[PBE] SiSn in C2/c, +0.5% biaxial strain in the (001) plane: lowest zone-centre optic mode frequency (negative when imaginary) = 57.29 cm-1